| formula | space group | case | functional | remark | result |
|---|---|---|---|---|---|
| CoAl6 | I4/mmm | - | GGA-PBEsol | - | lattice constant a 2.789 angstrom; c-axis length 26.58 angstrom |
| Ti3Nb3Bi2 | R32 | (10-10) surface, 8.7 Å film | r²SCAN | doubtful: it includes the strain energy of another functional's geometry | surface energy per unit area 1.49 J m-2 |
| Hf4AuZn | C2/m | - | GGA-PBEsol | - | formation energy -0.32 eV atom⁻¹ |
| AlGa2N3 | Cmc2_1 | O_N defect (next to 2 Al and 2 Ga), dopant: O, 16.7% | GGA-PBEsol | doubtful: the moment doesn't fit the electron count, so bands are partly filled on this k-mesh | net spin magnetisation per cell 0.504 μ_B; largest local spin magnetic moment μ_spin 0.066 μ_B |
| CdSn5O6 | Pmm2 | sheet, 1 ML | r2SCAN+D3(BJ) | - | formation energy -1.20 eV atom⁻¹ |
| In2PSb | R3m | (11-20) surface, 4.4 Å film | GGA-PBE | - | CBM depth below vacuum 3.56 eV |
| ZnPS3 | C2/m | - | PET-OMat-S+D3(BJ) (machine-learned potential) | - | volume per atom 19.5 Å³ per atom |
| TiGeSi(100) slab | C2/c | 6.4 Å thick film | GGA-PBE | - | density of states within about 0.2 eV of the Fermi energy 0.644 states/eV per atom |
| TiNbO4 | I-4m2 | (100) surface, 5.9 Å film | GGA-PBEsol | - | vacuum work function 3.55 eV |
| PbCdHgZn3Se6 | Cm | - | GGA-PBE | - | mass per unit volume 6.078 g/cm³; avg. NN distance r_NN 2.560 angstrom; lattice constant a 15.41 angstrom; b 4.219 angstrom; c-axis length 10.72 angstrom; lattice angle β of the conventional cell 111.1 degrees |
| Nb2MoCN2 | P-6m2 | (11-20) surface, 8.9 Å film | rev-vdW-DF2 | - | vacuum work function 4.39 eV |
| In4SnPb3 | I-42m | - | optB88-vdW | - | calculated bandgap 0.00 eV |
| ordered Cd0.5Zn0.5S(11-20) slab | P3m1 | 7.9 Å thick film | PBE+D3 | - | calculated bandgap 2.22 eV |
| CdHgBeTe3(11-20) slab | P3m1 | 6.7 Å thick film | HSE06@PBE | - | CBM depth below vacuum 3.69 eV |
| Al6As5Sb | P3m1 | Te_As defect (site 2 of 5), substituted fraction x = 1/20 | PBE+D3(BJ) | doubtful: it includes the strain energy of another functional's geometry | substitution energy E_sub 1.12 eV |
| alpha-NiS | P63/mmc | Cu substituting for Ni, 16.7% Cu | r²SCAN | - | density of states within about 0.4 eV of the Fermi energy 0.682 states/eV per atom |